First-principles data

Task: estimate the DFT (r2SCAN) result for the neutral As_{Ga} defect in GaAl3As3Sb [Pmm2] (32-atom cell).
Answer: mean radial shift ⟨Δr⟩ of the defect's first neighbours (negative if inward) 0.137 Å and greatest distance moved by any host atom 0.178 Å

Task: estimate the DFT (r2SCAN) result for Sr2Sc4S5O3 [Amm2].
Answer: heat of formation -2.7 eV atom⁻¹

Q: What does rVV10 give for a two-dimensional structure of VPO5 [P4/nmm] (1 layer)?
A: The calculated E_g (direct) is 1.804 eV.

Task: estimate the r²SCAN+SOC result for the (10-11) surface of YAlSi2 (yttrium aluminum silicide) [P-3m1] (16.9 Å film).
Answer: electron work function 4.3 eV

Task: estimate the r²SCAN+D3(BJ)+SOC result for the neutral H_{i} defect in intermetallic Zr2PtGa2 [P4/mbm] (30-atom cell, from the pure elements).
Answer: E_f -0.4 eV

Task: estimate the DFT (r2SCAN) result for Sn substituting for Ga in In2GaAlN4 [P-42m] (1 in 4).
Answer: lattice parameter a 4.723 Å, lattice parameter c 4.803 Å, mean dopant–neighbour distance over the 4 closest atoms 2.099 Å and relative variation of the volume per atom 2.481 %

Q: What does hybrid DFT (HSE06) give for the (100) surface of Sc3Ir2Ga4 [C2/m] (8.5 Å film)?
A: The electron work function is 4.2 eV.

Task: estimate the r²SCAN+D3(BJ)-ATM result for the intermetallic Sr2AgAl(010) surface [P2_1/m] (9.3 Å film).
Answer: N(E) within ~0.2 eV of E_F 0.744 states/eV per atom

Q: What does DFT (LDA) give for the Cs3H2F(100) surface [I4/mmm] (4.3 Å film)?
A: The specific surface energy is 0.3 J m⁻².

Task: estimate the DFT-PBEsol result for Fe3As (iron arsenide) [Pm-3m].
Answer: elastic constant C12 51.22 GPa, elastic constant C44 45.00 GPa, maximum local spin moment 2.126 Bohr magnetons, magnetocrystalline anisotropy energy E_MCA (positive favors an easy axis) 0.000 meV atom⁻¹, magnetocrystalline anisotropy energy density (positive for an easy axis) 0.000 MJ/m³ and orbital magnetic moment μ_L of the most magnetic species 0.050 Bohr magnetons

Task: estimate the vdW-DF-C09 result for Ge substituting for Si in Au4Si [C2221] (1 in 6) (remark: doubtful: it includes the strain energy of another functional's geometry).
Answer: substitutional energy 0.6 eV

Q: What does SevenNet-0 (machine-learned potential) give for Sc6RhAs2 [P-62m]?
A: The bulk modulus is 82 GPa.

Q: What does WC give for intermetallic PdAu7 [Fm-3m]?
A: The N(E) within ~0.4 eV of E_F is 0.304 states/eV per atom.

Q: What does vdW-DF-C09 give for melilite-type Ba2MgSi2O7?
A: The calculated bandgap energy is 4.5 eV.
As measured, Ba2MgSi2O7 (phase not stated) has a band gap of 7.44 eV (approximate, host of Eu-doped phosphor, photoluminescence excitation).

Q: What does MEAM (force field) give for Fe7Co2 [P-3m1] (remark: without LO-TO splitting)?
A: The ω_max(Γ) is 292 1/cm.

Task: estimate the PET-OMat-S (machine-learned potential) result for Pb substituting for In in a sheet of InSbSe3 (1 in 4).
Answer: substitutional energy 0.5 eV

Q: What does DFT (r2SCAN) give for the intermetallic Ti5Ga3(101) surface [I4/mcm] (11.1 Å film) (remark: doubtful)?
A: The specific surface energy is 1.9 J m⁻².

Q: What does DFT (r2SCAN) give for the (010) surface of Sr2Ga2Al [C2/m] (6.9 Å film)?
A: The N(E) within ~0.2 eV of E_F is 0.511 states/eV per atom.

Task: estimate the HISS result for the (110) surface of Gd3CuO6 (gadolinium copper oxide) [P-1] (11.8 Å film) (remark: doubtful: the cells may differ in a second way, such as a distortion that only some of them made, so their differences needn't come from the stated change).
Answer: calculated bandgap energy 2.6 eV

Task: estimate the DFT-PBEsol result for a (101) thin film of intermetallic Hf2Ni2Ga (about 12 Å thick (on the ordered crystal's own axes), with Fe for the outermost Ni).
Answer: mean distance to the closest neighbouring atom 2.498 Å, z_max − z_min of the atomic positions 11.05 Å and minimum distance d_min from a substitution site to any atom in the rest of the slab 2.380 Å

Task: estimate the hybrid DFT (HSE06) result for the intermetallic Mo2Ru4CuAl(11-20) surface [R-3m] (4.3 Å film) (remark: doubtful: it includes the strain energy of another functional's geometry).
Answer: specific surface energy 2.7 J m⁻²

Q: What does DFT (r2SCAN) give for the Mo_{W} defect in BaW4O12 (barium tungsten oxide) [Im-3m] (1 in 8)?
A: The lattice parameter a is 7.722 Å, the mean dopant–neighbour distance over the 6 closest atoms is 1.944 Å and the relative variation of the volume per atom is -0.031 %.

Q: What does rVV10 give for intermetallic U2Pt2Sn [P4/mbm]?
A: The heat of formation is -0.7 eV atom⁻¹.

Task: estimate the r²SCAN+rVV10+SOC result for the (010) surface of SrTaF7 [P21/m] (7.2 Å film).
Answer: ionisation energy 9.8 eV

Task: estimate the MACE-MPA-0 (machine-learned potential) result for intermetallic MgAgCu2 [I-4m2].
Answer: elastic constant C44 50.19 GPa and polycrystalline Poisson's ratio ν (Hill average) 0.383

Task: estimate the DFT (r2SCAN) result for the Al_{In} defect (site 6 of 6) in In6GaAs7 (indium gallium arsenide) [Cm] (1 in 18).
Answer: substitutional energy -0.5 eV

Task: estimate the SevenNet-l3i5 (machine-learned potential) result for stannite Cu2HgGeTe4.
Answer: elastic constant C44 21.97 GPa, polycrystalline Poisson's ratio ν (Hill average) 0.339, longitudinal wave speed c_L in a polycrystal 3.222 km s⁻¹, polycrystalline transverse sound velocity 1.589 km s⁻¹ and Debye temperature from elastic constants 171.7 K

Task: estimate the DFT (r2SCAN) result for the Zr_{V} defect in intermetallic V2MoIr [Fm-3m] (1 in 16).
Answer: lattice parameter a 6.094 Å, mean dopant–neighbour distance over the 8 closest atoms 2.707 Å and relative variation of the volume per atom 1.788 %

Q: What does DFT-PBEsol give for the Co_{Mg} defect (6-fold site) in Mg2SiO4 [Cmc2_1] (12.5% Co)?
A: The net spin magnetic moment per cell is 3 Bohr magnetons and the maximum local spin moment is 2.449 Bohr magnetons.

Q: What does DFT (r2SCAN) give for the Sr_{Nb} defect in intermetallic Nb3Ir [Pm-3n] (1 in 24)?
A: The substitutional energy is 4.3 eV.

Q: What does DFT (r2SCAN) give for the neutral V_{Nb} defect in Hf2TaNbC4 (hafnium tantalum niobium carbide) [R-3m] (32-atom cell)?
A: The N(E) within ~0.4 eV of E_F is 0.232 states/eV per atom.

Task: estimate the r²SCAN+SOC result for the (0001) surface of Ir3Cu2 [R-3m] (10.7 Å film) (remark: doubtful: it includes the strain energy of another functional's geometry).
Answer: specific surface energy 2.2 J m⁻²